DFT results

Si(100)-(2×1) with the dangling bond of each dimer atom saturated by H, gain peak (mostly the antisymmetric deformation of CH3 bonded to N; the higher in wavenumber of 2 such) in the infrared difference spectrum (after less before, reacting groups only, field normal to the surface, 20 cm-1 line width) of the step Si-H* + Hf(NEtMe)4 → Si-Hf(NEtMe)3* + HNEtMe, simulation cell of 1.2 nm²; r²SCAN+rVV10 (remark: not checked against measurements; this method's intensities are noisy on Si and Ge, and weak ones by twofold or more; the product may have lower forms); infrared intensity gained (per cell, as that of one line of the same height): 9.7 km/mol
OH-terminated amorphous SiO2 (4.1 OH nm⁻²), gain peak (mostly the Si-O stretch of O bonded to Hf and Si) in the infrared difference spectrum (after less before, reacting groups only, field normal to the surface, 20 cm-1 line width) of the step O-H* + (O)2HfCl2* → (O)3HfCl* + HCl (earlier: HfCl4 binds at O-H and loses Cl as HCl, then the grafted group loses Cl as HCl to another O-H), simulation cell of 1.5 nm²; r²SCAN+rVV10 (remark: not checked against measurements; one small patch, and a learned potential made the glass; the product may have lower forms); infrared intensity gained (per cell, as that of one line of the same height): 370 km/mol